First-principles data

r2SCAN+rVV10 run on Ca2PbGeTe4 (Cm, monoclinic) finished: net magnetic moment μ = 0.0 Bohr magnetons per atom
r2SCAN+rVV10 run on PbYBiZrO6(100) slab (P4bm, tetragonal) finished: γ_surf = 1.0 J/m²
Meep, on r2SCAN with the gap of HSE06 run on zircon ScVO4, gap: HSE06, wavelength: 193, period: 100, width: 30, height: 150 finished: ER of the wire-grid polarizer (WGP) at 193 nm = 35.4 dB, TM transmittance of the wire-grid polarizer at 193 nm = 24 %
time-dependent r2SCAN run on WRe2C (P3m1) finished: main EELS peak energy (TDDFT) = 28.0 eV
HSE06 with spin-orbit coupling where it matters, at 300 K run on Pt3As2Se9 (P31m, trigonal), carriers: electrons finished: conduction-band DOS effective mass from HSE06 = 3.55 m0
r2SCAN+rVV10 run on Cu3Sn2Sb (P63/mmc, hexagonal) finished: density = 8.19 g/cm³, formation energy with respect to competing phases = 6 meV per atom, cohesive energy Ec = 3.69 eV per atom, D(EF) = 0.37 per eV per atom
r2SCAN run on RuGe (Pnma) finished: K0 = 201 GPa
r2SCAN run on Sc3Pd2Au4(110) slab (I4/mmm, tetragonal) finished: γ_surf = 1.2 J/m²